Computed values

Crystal & Space group & Case & Method & Remark & Result \\
\hline
Ag1 Cu2 Y3 & P4/mmm, #123 & - & PET-MAD-S 1.6 (machine-learned potential) & - & bulk modulus 69 GPa \\
Au1 Ca8 Pd3 & P422, #89 & - & r²SCAN & - & density of states within about 0.4 eV of the Fermi level 0.576 states/eV per atom \\
ordered In$_{0.25}$Al$_{0.75}$P & I$\bar{4}$2m, #121 & - & r²SCAN & - & formation energy -0.65 eV/atom \\
ordered ZrS$_{1.75}$Te$_{0.25}$ & R3m, #160 & using the Sn$_{4}$S$_{7}$Te cell parameters & HSE06 & - & calculated band gap 0.76 eV \\
Mo1 Nb2 O8 & P1, #1 & - & r²SCAN & - & lattice constant a 3.855 Å; lattice constant b 3.983 Å; lattice constant c 10.27 Å; density 4.393 g/cm³; mean distance to the nearest neighbour 1.824 Å; shortest distance from O to its first shell of neighbours 1.717 Å \\
As1 Au1 Sr2 & R3m, #160 & - & r²SCAN & doubtful: two programs disagree under PBEsol & density 5.588 g/cm³ \\
Ag2 In1 Sc1 Ti2 & I4mm, #107 & - & HSE06 & - & volume 19.1 Å³/atom \\
TiSi2-type titanium digermanide & - & (100) plane strained biaxially by -1% & PBEsol & - & lowest optical phonon at the zone centre (negative if imaginary) 93.26 cm⁻¹ \\
Cl6 F1 H2 La3 & Cm, #8 & - & BLYP+D3 & - & volume 23.2 Å³/atom \\
Zr2CoNi & P21/m & +1% biaxial strain in the (001) plane & r²SCAN+rVV10 & - & volume 16.2 Å³/atom \\
Ag1 Br6 Li1 Sn2 & R3, #146 & - & r²SCAN & - & electron effective mass 0.93 m_e \\
Ag1 Cu1 Sn1 & Cc, #9 & using the AgCuAl cell parameters & HSE06 & - & density of states within about 0.2 eV of the Fermi level 0.209 states/eV per atom \\